With ωB97M-V/SMD//B3LYP-D4, we obtain for the second transition state in the aqueous oxidation of the Si-H bond of SiH(SiH3)(OH)-H (a cluster model of silicon) by H2O2 (3 further explicit waters, etchant at 1 mol/L, multistep oxidation; at this point: H-O forms, Si-H breaks, O-O breaks and H transfer) a Wiberg bond index of the Si–H bond to the leaving group of 0.57, a central Si atomic charge (IAO) of 1.00 e and a leaving-hydrogen IAO charge of -0.20 e.